Computed values

r2SCAN predicts that ordered In0.75Al0.25As0.5Sb0.5 in Pmm2, #25 has a unit-cell parameter a of 4.395 angstrom, a b-axis length of 4.418 angstrom, a c-axis lattice parameter of 12.44 angstrom, a density of 5.258 g cm⁻³ and a ⟨d_NN⟩ of 2.665 angstrom.
r2SCAN gives Mg3ZnO4 in P3m1 (+2% uniaxial strain along [0001]) a unit-cell parameter a of 3.223 angstrom, a c-axis lattice parameter of 10.62 angstrom, a density of 3.517 g cm⁻³, a ⟨d_NN⟩ of 1.975 angstrom, a minimum distance from O to its nearest neighbors of 1.965 angstrom and a d_max from O to its first coordination shell of 1.996 angstrom.
HSE06 gives Al5 As1 In1 Sb5 in P3m1, #156 (+3% biaxial strain in the (11-20) plane) a unit-cell parameter a of 4.438 angstrom, a c-axis lattice parameter of 21.95 angstrom, a density of 4.240 g cm⁻³, a ⟨d_NN⟩ of 2.658 angstrom, a minimum distance from As to its nearest neighbors of 2.506 angstrom and a d_max from As to its first coordination shell of 2.721 angstrom.
r2SCAN predicts that C1 Si3 in P-3m1, #164 (+3% uniaxial strain along [11-20]) has a unit-cell parameter a of 3.409 angstrom, a c-axis lattice parameter of 11.69 angstrom, a density of 2.668 g cm⁻³, a ⟨d_NN⟩ of 2.023 angstrom, a minimum distance from C to its nearest neighbors of 1.915 angstrom and a d_max from C to its first coordination shell of 2.078 angstrom.